compound; space group; system; theory; remark; result
the gas-phase dissociative electron attachment e⁻ + AcOMe → CH3C(O)OCH2⁻ + H; -; parent molecule: methyl acetate; B2GP-PLYP-D3(BJ)//ωB97X-D3(BJ); not checked against measurements; 0 K thermochemical limit for the reaction 3.67 eV
Si-O bond breaking by H2F3⁻ in the water-solvated Si(OSiH3)2(CH3)-OSiH3 cluster model of a low-permittivity organosilicate; -; 3 extra explicit H2O, [etchant] = 1 M, associative pathway; PBE0-D3(BJ)/SMD//B3LYP-D4; this method missed its lab check; "overall free-energy barrier ΔG‡ (25 °C, largest climb from the reactants or any earlier minimum) 76.1 kJ/mol; lg(k/s⁻¹) per bond from Eyring theory at 25 °C and c(etchant) = 1 mol/L -0.5"
beta-Ga2O3; C2/m, #12; Na-on-Ga substitution (Na(Ga)), charge -1, spin 1/2, on the Ga site with 6 O at a mean 2.00 Å, about C1 symmetry, nucleus: Ga with 6 O at 1.94 to 2.05 Å, 2.05 Å from the atom with the most spin; HSE; -; "nuclear quadrupole coupling constant (NQCC) of gallium-69 18.0 MHz; asymmetry parameter η 0.85; net unpaired spin inside the atomic Voronoi polyhedron -0.006 electrons; PAW-sphere s spin population of the atom -0.003 electrons; PAW-sphere p spin population of the atom -0.006 electrons"
*C2H4 + *O → *CH2CH + *OH on W(110); -; -; rev-vdW-DF2; this method missed its lab check; activation energy relative to the separately adsorbed reactants 1.44 eV
the gas-phase dissociative ionization e⁻ + Si2H5 → SiH2 + SiH3⁺ + 2 e⁻; -; -; ωB97M-V//ωB97X-D3(BJ); not checked against measurements; 0 K thermochemical limit for the reaction 10.28 eV
CHCHCCH* on Ru(10-11); -; -; r2SCAN+rVV10//rev-vdW-DF2; the same calculation in rev-vdW-DF2 missed its lab check; ΔE_f [CH4(g)/H2(g) reference] 3.26 eV
amorphous In-Zn oxide (In:Zn = 1:1); -; O atom (neighbours Zn at 2.00 Å (which has 4 O), Zn at 2.04 Å (4 O), In at 2.11 Å (5 O), In at 2.29 Å (5 O)), defect-free, quenched sample 4, 1 eV broadening, energy scale calibrated to ZnO's measured peak; r2SCAN with half a core hole; "such values missed their lab check; a learned potential made the glass"; "O K-edge absorption onset at a cross section of 0.25 Mb 531.42 eV; O K-edge XAS centroid (528–548 eV) 538.50 eV; E_peak (O K-edge XAS, peak 1 of 4) 533.6 eV; photon energy of O K-edge absorption peak 2 of 4 535.1 eV; oxygen K-edge NEXAFS peak position (3rd peak out of 4) 539.9 eV; oxygen K-edge absorption peak energy (4th of 4 peaks) 546.0 eV"
Mn substituting for Al at the metastable form of the coincidence interface of RuAl(110) with O-terminated α-quartz SiO2(0001); -; one solute per 1.26 nm² of interface, lattice-matched at 10:6 surface cells with a 0° twist, mismatch strain of 1.1% and -1% taken up by SiO2; RPBE; "not checked against measurements; an idealized interface, with no sites tried inside the SiO2; the partner has distorted; the clean interface may be only metastable; the host has moments that may be an artifact; the interface was relaxed in a higher electronic state"; segregation energy at the most stable site, relative to a substitutional site in bulk RuAl (negative = favorable segregation) 0.18 eV
Si(001)-(2×1):Cl; -; neutral Pb atom on Si's site, A = 2.36 nm² per surface cell; RPBE//r2SCAN+rVV10; r2SCAN+rVV10 missed its lab check; ΔE_seg (L9 → L6), <0 favourable -0.02 eV
gas-phase formation of Hf(SiH3)I3 and HI from HfI4 and SiH4 by silylation; -; -; ωB97X-D3(BJ); -; "298 K reaction entropy at 1 bar 30.2 J/(mol K); ΔZPE of reaction -6.5 kJ/mol"
inward oxygen diffusion at CoSi2(111) (Si-terminated); -; 2.0 O atoms/nm², from the lowest-energy site within 2.58 Å below the surface to the lowest-energy site at a depth of 2.58–5.16 Å; BEEF-vdW on rescaled rev-vdW-DF2 geometries; "not checked against measurements; the thin clean slab is slightly more stable with its upper planes slid"; overall energy barrier without zero-point correction 0.76 eV
near-interface N-Si2 dangling bond in the Si3N4/Si(001) system; -; 1.6 Å into the amorphous Si3N4 from interface 1, total charge +1, reaction: N-H + H in a bond of the channel → bare N + H2; r2SCAN + transition-state theory with a kT/h prefactor; "one path at one site in one model; not checked against measurements"; "log10 k_f (k_f in s⁻¹, ZPE-corrected) at 125 °C -17.5; log10 k_f (k_f in s⁻¹, ZPE-corrected) at 400 °C -4.9; decadic logarithm of the ZPVE-corrected rate constant of the reverse reaction in s⁻¹ at 125 °C -1.8; decadic logarithm of the ZPVE-corrected rate constant of the reverse reaction in s⁻¹ at 400 °C 4.4"
Mo; Im-3m; Zr on Mo's site next to a vacancy of Mo, in the lowest form on its migration path; RPBE; the same calculation in PBEsol missed its lab check; defect relaxation volume -0.3 Å^3
amorphous InGaZnO4; -; "O atom (bonded to 1 Ga and 2 Zn; 1.80 Å from the defect) at interstitial H (charge -1; as a hydroxyl; nearest metals Zn at 2.1 Å, Ga at 2.4 Å, In at 2.5 Å, Zn at 2.6 Å and Zn at 2.7 Å)"; LAK on r2SCAN geometries; "such values missed their lab check; a learned potential made the glass; metals trap two of the electrons, and in HSE06 such forms are almost never as stable as charge +1; includes a lasting rearrangement of the glass"; NQCC C_Q for ¹⁷O 4.75 MHz
diamond cubic Si; -; Mn on a lattice site (Mn(Si)), charge -1, spin 2, about Cs symmetry, nucleus: Si with 3 Si at 2.33 to 2.36 Å and 1 Mn at 2.47 Å, 2.47 Å from the atom with the most spin; HSE; "may be spin-contaminated; the isotropic part lacks core polarization"; "²⁹Si a_iso 44.4 MHz; ²⁹Si dipolar hyperfine coupling T (A∥ = a_iso + 2T) 7.18 MHz"
a-Ga-Zn-O (cation ratio Ga:Zn = 1:1); -; "O atom (bonded to 2 Ga and 1 Zn; 2.69 Å from the defect) at an O vacancy holding one H (charge -1; as H on metal; the missing O was bonded to 3 Ga; nearest metals Ga at 1.8 Å, Ga at 1.9 Å, Ga at 2.3 Å, Zn at 3.1 Å and Zn at 3.2 Å)"; r²SCAN; "not checked against measurements; a learned potential made the glass; metals trap two of the electrons, and in HSE06 such forms are almost never as stable as charge +1; without the cell's charged background, about 0.2 eV higher per unit of positive charge; with the core hole its sign may differ"; "initial-state O 1s binding energy relative to the average for oxygen in the defect-free film 0.36 eV; ΔE_B(O 1s, initial state) with respect to the same site in the defect-free cell -0.06 eV"
[Ru(C6H5N3)(H2O)5]2+ = [Ru(C6H4N3)(H2O)5]+ + H+ (aqueous); -; ligand, in any protonation state: benzotriazole; r2SCAN-D4/SMD//B3LYP-D4 with 12 explicit outer waters; "the same calculation in ωB97M-V/SMD missed its lab check; the method's mean absolute error on like measurements is 2.6 log units"; ionisation constant pKa at 25 °C 1.6
tetragonal WSi2; I4/mmm, #139; (110)-plane stacking fault, translation vector 1/4[1-11], at a constant stress giving 3% contraction along the plane normal, with the work against it counted; LDA on r2SCAN geometries; the same calculation in r2SCAN missed its lab check; fault energy per unit area 362 mJ/m²
Al(CH3CH(CH2)CH3)F2 adsorbed on Al/Co-terminated CoAl(110); -; -; rev-vdW-DF2; this method missed its lab check on binding energies; "Gibbs free energy change on adsorption (harmonic) at 200 °C and 10 Pa -0.51 eV; Gibbs free energy change on adsorption (harmonic) at 300 °C and 10 Pa -0.22 eV; Gibbs free energy change on adsorption (harmonic) at 400 °C and 10 Pa 0.07 eV"
atomic Si adsorbed on Co/Si-terminated CoSi(100) precovered with 16.2 Si per nm²; -; in-plane cell area 1.17 nm²; r2SCAN+rVV10//rev-vdW-DF2; "the same calculation in rev-vdW-DF2 missed its lab check on clean surfaces; the surface itself rearranges; the layer rearranges into a lower form than its reference; the layer is metastable; the slab's lower magnetic state isn't used"; "ΔE_f [SiH4(g)/H2(g) reference] -0.62 eV; change in adsorption energy relative to the clean surface (positive = weaker binding) -0.36 eV"
electron-induced heterolytic cleavage SnH3(NCO) → SnH2(NCO)⁺ + H⁻ in the gas phase; -; -; CCSD(T)//ωB97X-D3(BJ); not checked against measurements; 0 K thermochemical limit for the reaction 10.24 eV
zincblende Zn0.67Mg0.33O with 8.33% Y and 4.17% charge-compensating vacancies on the cation sublattice; -; σ = 0, single SQS configuration, Zn26Mg16Y4O48; r2SCAN+rVV10; -; "effective CN of O 3.7; average first-shell bond length of O 1.979 Å"
beta-Si3N4; P63/m; N on Si's site, charge +1, Cs symmetry; RPBE at r2SCAN's lattice; -; interatomic distance d_N–N from the defect N, averaged over 4 adjacent N atoms 1.529 Å
product complex of the gas-phase reaction Hf(N(CH3)2)4 + Si(OH)(NH2)3 → Hf(OSi(NH2)3)(N(CH3)2)3 + HN(CH3)2; -; "singlet; second reactant: a molecular model of a silanol on nitride; surface modeled: silicon nitride"; ωB97X-D3(BJ); -; "H-N internuclear distance for the bond formed in going from reactants to products 1.02 Å; H-N MBO (bond formed on reaction) 0.94"